Simulation summary

- BaSrC3 (space group Cm, no. 8), temperature: 300, carriers: electrons, doping: 19: AMSET in r2SCAN with spin-orbit coupling AMSET-calculated electron mobility μ_e at 300 K 26 cm2/V·s, Seebeck coefficient calculated with AMSET at 300 K and an electron concentration of 10¹⁹ cm⁻³ -250 μV K⁻¹, maximum n-type power factor at 300 K (AMSET) 7.7 μW/(cm K²)
- Y2Ni2O7 (space group Fd-3m), temperature: 300, carriers: electrons, doping: 19: AMSET in r2SCAN+U with spin-orbit coupling AMSET-calculated electron mobility μ_e at 300 K 52 cm2/V·s, Seebeck coefficient calculated with AMSET at 300 K and an electron concentration of 10¹⁹ cm⁻³ -335 μV K⁻¹, maximum n-type power factor at 300 K (AMSET) 32.3 μW/(cm K²)
- AlSiTe (space group R-3m, no. 166), temperature: 300, carriers: electrons, doping: 19: AMSET in r2SCAN with spin-orbit coupling AMSET-calculated electron mobility μ_e at 300 K 121 cm2/V·s, Seebeck coefficient calculated with AMSET at 300 K and an electron concentration of 10¹⁹ cm⁻³ -410 μV K⁻¹, maximum n-type power factor at 300 K (AMSET) 50.5 μW/(cm K²)